First-principles data

| compound | symmetry | system | theory | density of states within about 0.2 eV of the Fermi energy [states/eV per atom] |
|---|---|---|---|---|
| hexagonal ZrCo6Ge6(10-11) slab | P6/mmm, No. 191 | 11.5 Å film | DFT (PBE) | 0.691 |
| orthorhombic HfTiSi4 | F222, No. 22 | - | DFT (PBE) | 0.347 |
| rhombohedral Mo2N(10-11) slab | R-3m, No. 166 | 12.3 Å film | DFT (PBEsol) | 0.625 |
| PdNiIn3 | P3m1 | (11-20) surface, 4.4 Å film | DFT (PBEsol) | 0.518 |